Calculated properties

| Compound | Space group | System | Theory | Remark | Conduction-band effective mass [m0] |
|---|---|---|---|---|---|
| CsCdBiBr6 | P312 | - | DFT (r2SCAN) | doubtful | 1.31 |
| H2P2ZrO6 | P-3 | two-dimensional (2D) nanosheet, layer count 2 | r2SCAN+D3(BJ) | doubtful | 1.02 |
| TlHBr2 | I4/mcm | - | DFT-PBEsol | - | 0.27 |
| MoWS2Se2 | C2/m | - | rVV10 | doubtful | 0.73 |
| Bi4STe2Se3 | Cm | - | PBEsol+D3(BJ) | - | 0.14 |
| Sr6AsP2At3 | C2/m | - | DFT-PBEsol | doubtful | 0.42 |
| LiO2Cl | P42/ncm | sheet, 2 layers | DFT (r2SCAN) | - | 0.88 |
| Al4GaPAs4 | Cm | - | DFT (LDA) | doubtful | 0.33 |
| CdHg2ZnS4 | P3m1 | - | DFT (r2SCAN) | - | 0.08 |
| Al4InN2P3 | R3m | - | DFT (r2SCAN) | doubtful: the gap is so narrow that the bands may be inverted | 0.14 |
| ZnS2C2O6F6 | R-3 | - | HSE06+D3 | - | 1.62 |
| In2RbCsO2 | Cm | - | TASK | - | 0.63 |
| MnV2Br6 | C2/m | - | rVV10 | not the ground state; doubtful | 1.82 |
| Sr4Po3S | Pm-3m | - | hybrid DFT (HSE06) | - | 0.34 |
| CdZn2MgSSeTe2 | P1 | - | DFT (r2SCAN) | - | 0.15 |
| IrCo3Sb4P4 | P1 | - | DFT (r2SCAN) | doubtful: the gap is so narrow that the bands may be inverted | 0.47 |